Calculated properties

crystal	symmetry	theory	magnetic anisotropy energy density [MJ/m³]	magneto-crystalline anisotropy energy E_MCA [meV per magnetic atom]
FeNi5As	P4/mmm	r2SCAN + SOC	-0.69	-0.18